{"formula": "HfPb9 intermetallic", "sg": "P4/mmm, no. 123", "xc": "r2SCAN+rVV10, from the Fermi surface", "average plasma frequency [eV]": 5.95}
{"formula": "hafnium titanium antimonide HfTi2Sb", "sg": "I-4, no. 82", "xc": "r2SCAN, from the Fermi surface", "average plasma frequency [eV]": 1.34}
{"formula": "tantalum germanide Ta5Ge3", "sg": "I4/mcm, no. 140", "xc": "r2SCAN, from the Fermi surface", "average plasma frequency [eV]": 2.49}
{"formula": "sodium tin arsenide Na6SnAs", "sg": "P-6m2, no. 187", "xc": "r2SCAN, from the Fermi surface", "average plasma frequency [eV]": 2.35}
{"formula": "FeSi-type ZrSb", "xc": "r2SCAN, from the Fermi surface", "average plasma frequency [eV]": 3.82}
{"formula": "Ba2Au2SiAs", "sg": "P-6m2, no. 187", "xc": "r2SCAN, from the Fermi surface", "average plasma frequency [eV]": 3.16}
{"formula": "MgRhH", "sg": "P4/mmm", "xc": "r2SCAN+rVV10, from the Fermi surface", "average plasma frequency [eV]": 5.94}
{"formula": "MnNiGaGe2", "sg": "P4/nmm", "xc": "r2SCAN, from the Fermi surface", "average plasma frequency [eV]": 4.07}
{"formula": "barium actinium niobium oxide Ba5Ac2Nb16O40", "sg": "Pm, no. 6", "xc": "r2SCAN, from the Fermi surface", "average plasma frequency [eV]": 2.16}
{"formula": "Ti7C4O4", "sg": "P-3m1, no. 164", "xc": "r2SCAN+rVV10, from the Fermi surface", "average plasma frequency [eV]": 3.42}
{"formula": "CsCd13 intermetallic", "sg": "Fm-3c, no. 226", "xc": "r2SCAN, from the Fermi surface", "average plasma frequency [eV]": 3.07}
{"formula": "Ca3Ga5 intermetallic", "sg": "Cmcm, no. 63", "xc": "r2SCAN, from the Fermi surface", "average plasma frequency [eV]": 2.90}
{"formula": "manganese iron arsenide MnFeAs", "sg": "P-62m, no. 189", "xc": "r2SCAN, from the Fermi surface", "average plasma frequency [eV]": 2.14}
{"formula": "Ba2GeSi", "sg": "Amm2, no. 38", "xc": "r2SCAN+rVV10, from the Fermi surface", "average plasma frequency [eV]": 1.70}
{"formula": "LiZr3SbTe3", "sg": "P2_1/m, no. 11", "xc": "r2SCAN+rVV10, from the Fermi surface", "average plasma frequency [eV]": 1.31}
{"formula": "potassium barium germanide KBaGe6", "sg": "P-6m2, no. 187", "xc": "r2SCAN+rVV10, from the Fermi surface", "average plasma frequency [eV]": 5.70}
{"formula": "La3Ir2C2Br2", "sg": "Immm, no. 71", "xc": "r2SCAN+rVV10, from the Fermi surface", "average plasma frequency [eV]": 4.12}
{"formula": "CaPt2O4", "sg": "P42/mmc", "xc": "r2SCAN, from the Fermi surface", "average plasma frequency [eV]": 2.91}
{"formula": "niobium aluminum carbide Nb4AlC3", "sg": "P6_3/mmc, no. 194", "xc": "r2SCAN, from the Fermi surface", "average plasma frequency [eV]": 3.08}
{"formula": "Ba3Ni4P4H2", "sg": "P4/mmm, no. 123", "xc": "r2SCAN, from the Fermi surface", "average plasma frequency [eV]": 3.98}
{"formula": "AuSe6Br2", "sg": "P-1, no. 2", "xc": "r2SCAN, from the Fermi surface", "average plasma frequency [eV]": 1.81}
{"formula": "Zr2PCl2", "sg": "P-3m1", "xc": "r2SCAN, from the Fermi surface", "average plasma frequency [eV]": 4.38}
{"formula": "hafnium tantalum selenide HfTaSe4", "sg": "P2/m, no. 10", "xc": "r2SCAN, from the Fermi surface", "average plasma frequency [eV]": 3.51}
{"formula": "CaSiH", "sg": "Cmcm, no. 63", "xc": "r2SCAN, from the Fermi surface", "average plasma frequency [eV]": 4.22}